Calculated properties

Compound, Space group, Case, Method, Remark, Result
Ti5Si3, P63/mcm, "Re substituting for Si, 1 in 12", HSE06, -, energy of substitution 2.62 eV
Zn5Mn2, "C2/c, No. 15", -, HSE06, not the ground state; doubtful: it includes the strain energy of another functional's geometry, E_form 0.00 eV per atom